Relaxed structures from a DFT study of a free-standing 1.32 nm thick (101) film of Pt2Si (I4/mmm); 12 atomic layers, both faces Pt-terminated and cut 0.82 Å above the next Si layer

They can include metastable forms, forms that only their symmetry keeps from distorting, and reference structures, such as a clean host or a free molecule. Many lattices were held, and may come from another functional.

A film (8 Pt and 4 Si atoms), relaxed in PBEsol:
12
Lattice="3.9467 0 0 1.9733 3.5747 0 0 0 26.5" pbc="T T F"
Pt 3.948 2.117 7.793
Si 1.974 3.327 8.265
Pt 1.974 0.913 9.198
Pt 1.974 3.261 10.783
Si 1.974 0.883 11.596
Pt 3.948 2.084 12.417
Pt 1.975 0.876 14.041
Si 3.948 2.077 14.861
Pt 1.975 3.274 15.674
Pt 3.948 2.047 17.259
Si 1.974 3.208 18.191
Pt 1.974 0.843 18.664

A film (8 Pt and 4 Si atoms), relaxed in PBEsol:
12
Lattice="3.9467 0 0 1.9733 3.5747 0 0 0 26.5" pbc="T T F"
Pt 3.947 2.008 7.798
Si 1.973 3.22 8.286
Pt 1.973 0.813 9.21
Pt 1.973 3.191 10.795
Si 1.973 0.833 11.618
Pt 3.947 2.053 12.434
Pt 1.973 0.908 14.066
Si 3.947 2.129 14.882
Pt 1.973 3.345 15.705
Pt 3.947 2.148 17.29
Si 1.973 3.316 18.214
Pt 1.973 0.954 18.702

A film (8 Pt and 4 Si atoms), relaxed in r2SCAN:
12
Lattice="3.9467 0 0 1.9733 3.5747 0 0 0 26.5" pbc="T T F"
Pt 3.948 2.114 7.731
Si 1.974 3.322 8.242
Pt 1.974 0.911 9.164
Pt 1.974 3.262 10.767
Si 1.974 0.887 11.58
Pt 3.948 2.083 12.415
Pt 1.974 0.877 14.041
Si 3.948 2.073 14.876
Pt 1.974 3.273 15.69
Pt 3.948 2.049 17.292
Si 1.974 3.213 18.215
Pt 1.974 0.846 18.726
